When a C atom (in C7H6O; bonded to H and 2 C; one of 5 alike) of reacted benzaldehyde (turned into C8H9O (with CH3 from the slab, on Si)) on am-SiO2 with a surface concentration of 4.1 Si-CH3 moieties per nm² (coverage 0.69 per nm²) is calculated with r2SCAN ΔSCF on r2SCAN+rVV10 geometries (remark: not checked against measurements; one small patch, and a learned potential made the glass; other products may be lower), the core-level C 1s binding-energy shift (relative to C bonded to H and 2 C in gaseous benzaldehyde, a mean over 5 such atoms) is -1.60 eV, the initial-state part of the C 1s shift (relative to C bonded to H and 2 C in gaseous benzaldehyde, a mean over 5 such atoms) is -0.94 eV and the final-state (screening) part of the C 1s shift (relative to C bonded to H and 2 C in gaseous benzaldehyde, a mean over 5 such atoms) is -0.66 eV.